Simulation summary

La5CoSn (P4/mmm, No. 123) (-3.6% biaxial strain in the (001) plane) was studied in r²SCAN, where its lattice constant a equals 4.822 Å, its c-axis lattice parameter equals 8.629 Å, its theoretical density equals 7.218 g/cm³, its mean NN distance equals 3.057 Å, its shortest Co–neighbor distance in the first coordination shell equals 2.916 Å and its longest Co–X distance (X = first-shell neighbor) equals 2.916 Å.

Fe2B (I4/mcm) (-2.4% biaxial strain in the (001) plane) was studied in GGA-PBEsol, where its lattice constant a equals 4.868 Å, its c-axis lattice parameter equals 4.230 Å, its theoretical density equals 8.117 g/cm³, its mean NN distance equals 2.102 Å, its shortest B–neighbor distance in the first coordination shell equals 2.102 Å and its longest B–X distance (X = first-shell neighbor) equals 2.115 Å. Experimentally, unstrained Fe2B (I4/mcm) has a density of 7.43 g/cm³. Experimentally, unstrained Fe2B (tetragonal, I4/mcm) has a = 5.078, c = 4.249 Å.

Within r²SCAN, Ti2Rh4Ni2B (I4/mmm) (+1% uniaxial strain along [110]) is found to have a lattice constant a of 5.565 Å, a c-axis lattice parameter of 7.350 Å, a theoretical density of 9.273 g/cm³, a mean NN distance of 2.135 Å, a shortest Ti–neighbor distance in the first coordination shell of 2.683 Å and a longest Ti–X distance (X = first-shell neighbor) of 2.784 Å.

Within r²SCAN, C14 Laves phase TaCo2 (-0.5% biaxial strain in the (0001) plane) is found to have a lattice constant a of 4.688 Å, a c-axis lattice parameter of 7.735 Å, a theoretical density of 13.48 g/cm³, a mean NN distance of 2.473 Å, a shortest Co–neighbor distance in the first coordination shell of 2.335 Å and a longest Co–X distance (X = first-shell neighbor) of 2.363 Å. Experiment gives unstrained TaCo2 (α, MgZn2 type, P63/mmc) a = 4.797, c = 7.827 Å (X-ray diffraction) and a density of 12.73 g/cm³ (X-ray density, X-ray diffraction).

Within r²SCAN, ZrTiVN4 (Cmc2_1, No. 36) is found to have a lattice constant a of 2.949 Å, a unit-cell edge length b of 9.636 Å, a c-axis lattice parameter of 9.921 Å, a theoretical density of 5.796 g/cm³ and a mean NN distance of 1.982 Å.

Sr2CN2F2 (P-3m1) was studied in HSE, where its lattice constant a equals 4.048 Å, its c-axis lattice parameter equals 8.376 Å, its theoretical density equals 3.537 g/cm³ and its mean NN distance equals 1.957 Å.

Within r²SCAN, Sc3Se2S2 (C2/m) (-2% uniaxial strain along [010]) is found to have a lattice constant a of 14.03 Å, a unit-cell edge length b of 3.720 Å, a c-axis lattice parameter of 6.605 Å, a theoretical density of 3.827 g/cm³, a mean NN distance of 2.599 Å and a shortest Sc–neighbor distance in the first coordination shell of 2.540 Å.

Within HSE, Li9BiSb2 (Immm, No. 71) (-0.75% biaxial strain in the (001) plane) is found to have a lattice constant a of 4.613 Å, a unit-cell edge length b of 6.504 Å, a c-axis lattice parameter of 13.95 Å, a theoretical density of 4.086 g/cm³, a mean NN distance of 2.812 Å and a shortest Li–neighbor distance in the first coordination shell of 2.801 Å.